## low-quartz SiO2 (0001) surface covered with geminal silanols at 9.7 OH groups per nm², etch step (*O)Si(OH)3 + H2O(g) + H2O(g) → *OH + H2O(g) + Si(OH)4(g) (H2O breaking the last Si-O back bond, with a second H2O as the proton's relay; once the site has reacted with 1 H2O), 1.44 nm² cell
r2SCAN+rVV10 results
Si-O distance at the transition state (a bond that the reaction forms): 1.70 Å
O-H distance at the transition state (a bond that the reaction forms, shorter of two): 1.04 Å
O-H distance at the transition state (a bond that the reaction forms, longer of two): 1.30 Å
O-H distance at the transition state (a bond that the reaction breaks, shorter of two): 1.15 Å
O-H distance at the transition state (a bond that the reaction breaks, longer of two): 1.44 Å
scissile Si–O bond length in the transition structure: 1.96 Å

## polar orthorhombic (Pca21) ZrO2 with Ti on 6.25% of the cation sites, (111) film at -1% biaxial strain, one quasi-random Zr30Ti2O64 cell, uniform polarization reversal through the tetragonal structure
r2SCAN+rVV10 results
remark: not checked against measurements
energy barrier to polarisation reversal, ΔE_b: 35.1 meV per formula unit
reaction energy of polarization switching, E_final − E_initial, without dopant rearrangement: 0.5 meV per formula unit
c-axis spontaneous polarization, half the polarization change on switching: 55.7 μC/cm2
projection of the spontaneous electric polarisation onto the film normal: 32.8 μC/cm2

## the reaction CH3C(CH)O* → CH3CO* + CH* on W(110)
harmonic transition-state theory on rev-vdW-DF2 results
remark: this method missed its lab check on barriers
log10 of the forward rate coefficient in s⁻¹ at 200 °C: 7.6
log10 of the forward rate coefficient in s⁻¹ at 300 °C: 8.6
log10 of the forward rate coefficient in s⁻¹ at 400 °C: 9.2
log₁₀(k_−1/s⁻¹), reverse step, per site with θ = 1 for each reacting adsorbate, T = 300 °C: 0.6

## Be + Ba system (two neutral atoms in free space), lowest electronic state found, relative to the separate atoms
scalar-relativistic LDA results
remark: not checked against measurements
interatomic potential at 0.4 Å: 903.2 eV
interatomic potential at 0.45 Å: 674.5 eV
interatomic potential at 0.5 Å: 511.4 eV
interatomic potential at 0.6 Å: 302.7 eV
interatomic potential at 0.7 Å: 187.1 eV
interatomic potential at 0.8 Å: 121.8 eV

## (Ga, Lu)-codoped w-AlN with Ga on 8.33% and Lu on 8.33% of cation sites, stress-free, one quasi-random Al40Ga4Lu4N48 cell
r2SCAN+rVV10 results
mean BEC of Al perpendicular to c: 2.57 e
mean Born dynamical charge of Al along [0001] or [001] (c axis): 2.70 e
mean BEC of Ga perpendicular to c: 2.58 e
mean Born dynamical charge of Ga along [0001] or [001] (c axis): 2.74 e
mean BEC of Lu perpendicular to c: 2.81 e
mean Born dynamical charge of Lu along [0001] or [001] (c axis): 3.04 e

## am-Al2O3 with a surface F concentration of 7.2 at./nm², C atom (bonded to 3 H and In, and to Al of the surface) of intact adsorbed InMe3, coverage 0.90 per nm²
PBEsol ΔSCF on r2SCAN+rVV10 geometries results
remark: its lab check passed, but had no case like this; one small patch, and a learned potential made the glass; the surface is metastable, as it has a lower form; at best metastable, as a reacted form is lower; a bond of the surface opens
C 1s XPS peak position on a binding-energy scale zeroed at the adsorbate-free surface's vacuum level and calibrated with one measured line: 290.46 eV

## clean (111) surface of Ag, reaction SiMe3(NMe2) → SiMe3* + NMe2* (dissociative adsorption), 1.15 nm² cell
r2SCAN+rVV10 results
remark: this method missed its lab check on barriers
transition-state energy relative to the adsorbed state: 2.32 eV
transition-state energy relative to the separated reactants: 1.45 eV
reverse barrier: 0.87 eV
E_a,overall (largest energy increase from any state to a later one): 2.32 eV

## otherwise adsorbate-free Ge(001)-(2×1), reaction H* + H* → H2(g) (recombinative desorption) at neighbouring atoms of two dimers in one row (Ge-H and Ge-H), 2.56 nm² cell
rev-vdW-DF2//r2SCAN+rVV10 results
remark: r2SCAN+rVV10 missed its lab check on barriers
forward activation energy: 1.26 eV
reverse reaction barrier relative to the adsorbed product state: 0.69 eV

## GaAs, P_Ga, charge +2, no free-carrier scattering
HSE06 (partly with r2SCAN force constants) + T-matrix and Boltzmann transport results
remark: the same calculation in r2SCAN missed its lab check on dopants that give free carriers; the defect's scattering is probably a little low
lattice thermal conductivity κ_L (300 K, 1e17 defects/cm³): 46.2 W m⁻¹ K⁻¹
300 K lattice thermal conductivity at a defect density of 1E18 cm-3: 46.0 W m⁻¹ K⁻¹
lattice thermal conductivity κ_l (300 K, 1e19 defects/cm³): 44.2 W m⁻¹ K⁻¹
κ_latt(300 K) at a defect concentration of 1×10²⁰ cm⁻³: 34.8 W m⁻¹ K⁻¹
300 K lattice thermal conductivity at a defect density of 1E21 cm-3: 19.1 W m⁻¹ K⁻¹

## TaN in P-6m2, H trapped at a vacancy of Ta, H next to 2 Ta and 4 N, including the vacancy's formation, H taken from H2 gas, removed Ta referred to the pure element
r2SCAN+rVV10 on rescaled r2SCAN geometries results
remark: not checked against measurements
dissolution energy neglecting zero-point vibrations: 3.44 eV
heat of solution with the ZPE correction calculated in r2SCAN: 3.57 eV

## bare molybdenum(110), reaction HfCl4 → HfCl3* + Cl* at a full inhibitor layer of acetic acid (bound by AcOH → C2H3O* + O* + ½ H2; 3.9 per nm²), less one molecule per cell,, 1.54 nm² cell
r2SCAN+rVV10 results
remark: not checked against measurements; from a constrained structure, not a true saddle
transition-state energy relative to the separated reactants: -2.74 eV
shift of the transition-state energy by the inhibitor, inhibited less uninhibited surface, each at its best site: 0.44 eV

## WSi2, (2 1 -3) face, C11b structure, unreconstructed, vicinal to (110)
LDA on rescaled PBEsol geometries results
remark: not checked against measurements
electron work function: 4.52 eV

## gas-phase electron-impact dissociative ionization TaOF2 + e⁻ → O⁺ + TaF2 + 2e⁻
PBE0-D3(BJ)//ωB97X-D3(BJ) results
remark: not checked against measurements; a ground state's spin is unsure
E_th (thermochemical, 0 K): 21.63 eV

## *CH3C(O)NCH2 → *CH3C(O)NCH + *H over Rh(111)
harmonic transition-state theory on r2SCAN+rVV10//rev-vdW-DF2 results
remark: the same calculation in rev-vdW-DF2 missed its lab check on barriers; the slab's lower magnetic state isn't used
log10 of the forward rate coefficient in s⁻¹ at 200 °C: 7.2
log10 of the forward rate coefficient in s⁻¹ at 300 °C: 8.3
log10 of the forward rate coefficient in s⁻¹ at 400 °C: 9.1
log₁₀(k_−1/s⁻¹), reverse step, per site with θ = 1 for each reacting adsorbate, T = 300 °C: 7.1
log10 of the reaction probability per incident gas molecule at 300 °C: 0.0

## the gas-phase dissociative ionization e⁻ + CF3CH2CH3 → CH3CHCF3⁺ + H + 2 e⁻, parent molecule: 1,1,1-trifluoropropane
CCSD(T)//ωB97X-D3(BJ) results
E_th (thermochemical, 0 K): 13.15 eV

## dissociation of gaseous BCl2(NSi2H6)⁻ into BCl2 and NSi2H6⁻
ωB97M-V//ωB97X-D3(BJ) results
remark: not checked against measurements; the ion is at best metastable
reaction energy for dissociation at 0 K: 2.86 eV

## amorphous Ru50Zr50 with one Zr atom replaced by Al, mean over sites
RPBE on r2SCAN geometries results
remark: not checked against measurements; a learned potential made the glass; only 1 site gave a value
E_f of the substitutional defect relative to bulk Al and bulk Zr: 0.35 eV

## Sc + Ti system (two neutral atoms in free space), lowest electronic state found, spin-unrestricted
scalar-relativistic r2SCAN results
mean-square total spin ⟨S²⟩ at a distance of 1.1 Å: 3.76
mean-square total spin ⟨S²⟩ at a distance of 1.2 Å: 3.76
mean-square total spin ⟨S²⟩ at a distance of 1.3 Å: 0.76
mean-square total spin ⟨S²⟩ at a distance of 1.4 Å: 0.77
mean-square total spin ⟨S²⟩ at a distance of 1.5 Å: 0.77
mean-square total spin ⟨S²⟩ at a distance of 1.6 Å: 0.77

## a-In-Ga-O (cation ratio In:Ga = 1:1), O atom (bonded to 1 In and 2 Ga; 2.51 Å from the defect) (the lower in coupling of 2 such) at interstitial H (charge -1; as H on metal; nearest metals Ga at 1.6 Å, In at 1.9 Å, Ga at 2.7 Å, In at 2.9 Å and Ga at 3.0 Å)
HSE06 on r2SCAN geometries results
remark: such values missed their lab check; a learned potential made the glass; usually not the lowest form at this charge
¹⁷O quadrupole coupling C_Q (eQV_zz/h): 5.09 MHz

## Zn + Se system (two neutral atoms in free space), lowest electronic state found, relative to the separate atoms
scalar-relativistic PBE0 results
remark: not checked against measurements
interatomic potential at 0.6 Å: 898.5 eV
interatomic potential at 0.7 Å: 527.4 eV
interatomic potential at 0.8 Å: 297.3 eV
interatomic potential at 0.9 Å: 171.3 eV
interatomic potential at 1 Å: 102.6 eV
interatomic potential at 1.1 Å: 63.18 eV

## Xe + Os system (two neutral atoms in free space), lowest electronic state found, classical scattering by the repulsive part of the potential, by centre-of-mass energy
scalar-relativistic PBE0 results
remark: not checked against measurements
cross section for momentum transfer at an energy of 100 eV: 5.82 Å²
cross section for momentum transfer at an energy of 300 eV: 3.82 Å²
cross section for momentum transfer at an energy of 1000 eV: 2.20 Å²
cross section for momentum transfer at an energy of 3000 eV: 1.24 Å²

## amorphous Si3N4, surface groups: 4.3 NH2/nm² + 4.3 NH/nm², RuO4 adsorbed on a full inhibitor layer of octylphosphonic acid (bound by OctPO3H2 + NH2* → PC8H18O3* + NH3; 4.3 per nm²), less one molecule per cell,, 1.16 nm² cell
r2SCAN+rVV10 results
remark: one patch of a glass that a learned potential made; the reference layer relaxed to a lower form; the slab has a lower form
shortest Ru–H distance between the molecule and an inhibitor (Ru in the molecule, H in the inhibitor): 3.12 Å
h(Ru) of the precursor above the uppermost heavy atom of the unperturbed layer: -0.8 Å
net molecular charge in the adsorbed state (Bader partitioning): -0.06 e

## gaseous trimethoxy(propyl)silane (Si(nPr)(OMe)3), C atom (bonded to 2 H, C and Si), isolated molecule
r2SCAN on r2SCAN+rVV10 geometries results
initial-state Bader charge of C (no core hole): -0.72 e
Bader charge of C with the core hole (hole charge included): -1.36 e

## zinc-blende CdS, As_S
DD-RSH-CAM results
remark: an unsure finite-size correction; this method missed its lab check
(5+/3+) level relative to the valence band maximum: 0.43 eV
(5+/3+) level's depth below the conduction band minimum: 2.25 eV

## bare silicon (001) surface with a 2×1 reconstruction, band of the Si-H stretch of SiH2 bonded to C and Si (2 modes per cell) at the reacting site after the step SiH3CH3(g) → SiH2CH3* + H* (at the two atoms of one dimer (bare Si and bare Si)), 2.4 nm² cell
PBEsol results
remark: the product may have lower forms
intensity-weighted average harmonic wavenumber: 2116 cm⁻¹

## reaction PtF6(g) + 5/2 SiH2Cl2(g) → PtSi(s) + 3/2 SiF4(g) + 5 HCl(g)
r2SCAN+rVV10//rev-vdW-DF2 results
remark: this method missed its lab check, putting depositions too far uphill
ΔE_elec of reaction: -14.47 eV
ΔG_rxn (200 °C, each gas at 1 bar): -16.15 eV
ΔG_rxn (300 °C, each gas at 1 bar): -16.49 eV
ΔG_rxn (400 °C, each gas at 1 bar): -16.82 eV

## bare Mo(110) surface versus an amorphous Si3N4 surface with 4.3 NH2 per nm² and 4.3 NH per nm², initial uptake of bis(ethylbenzene)molybdenum after the inhibitor bis(dimethylamino)dimethylsilane (100 Pa; a full layer wherever it stays), precursor at 10 Pa
transition-state theory on rev-vdW-DF2//r2SCAN+rVV10 (no better than guessing on published processes) results
remark: this method missed its lab check on sticking probabilities; first steps on ideal surfaces, not a film's selectivity; one patch of a glass that a learned potential made; the slab has a lower form; this approach missed its lab check on selectivity; uptake on Mo(110) may be too high; uptake on Si3N4 is rough
log10 of the Mo(110)/Si3N4 uptake rate ratio at 150 °C: 6.8
log10 of the Mo(110)/Si3N4 uptake rate ratio at 250 °C: 5.7
log10 of the Mo(110)/Si3N4 uptake rate ratio at 350 °C: 4.9

## Si2N2O/Si(001), Si dangling bond (backed by three Si, a centre of the Pb family) near the interface, 0.9 Å into the Si from interface 1
HSE06 results
remark: one site in one model
total spin magnetisation in charge state +1: 0.00 μ_B
shortest bond distance from the Si atom, to a neighboring Si, charge state +1: 2.331 Å
atomic charge of Si in the intrinsic atomic orbital basis, charge state +1: 0.20 e

## clean (111) surface of iridium, surface Ir atom (bonded to H and 9 Ir, and to Si of the adsorbate; 0.2 Å above the adsorbate-free surface's top heavy atom) beside reacted SiH(NMe2)3 (split into C6H18N3Si (on Ir) and H (on Ir)), coverage 0.98 per nm²
r2SCAN on r2SCAN+rVV10 geometries results
remark: other products may be lower
initial-state Bader charge of Ir (no core hole): -0.58 e
Bader charge of Ir with the core hole (hole charge included): -0.68 e

## water-solvated [CuF2(H2O)4] complex, octahedral, doublet
ωB97M-V/SMD//B3LYP-D4 with no outer waters results
WBI_min(Cu–F): 0.23
max. WBI(Cu–F): 0.24
minimum Cu–water Wiberg bond order: 0.09
largest Cu–water Wiberg bond order: 0.10

## first-order saddle point on the gas-phase potential energy surface for HfI4 + SiF(OSiH3)3 → HfFI3 + SiI(OSiH3)3, singlet path; second reactant: a molecular model of a fluoride; surface modeled: silica
ωB97X-D3(BJ) results
remark: another of the model's groups binds in the highest saddle, which may lie too low
Hf-I distance (breaking bond): 2.88 Å
Mayer bond order of the scissile hafnium–iodine bond: 0.69
Si-F distance (breaking bond): 1.75 Å
Mayer bond order of the scissile silicon–fluorine bond: 0.75
interatomic distance R(Hf-F) of the incipient bond: 2.25 Å
Mayer bond order of the forming Hf-F bond: 0.33

## the (701)[010] symmetric tilt grain boundary in β-Sn
RPBE results
remark: not checked against measurements; may depend on the cell's size; the boundary is a wide layer
work of separation of the interface: 0.38 J m⁻²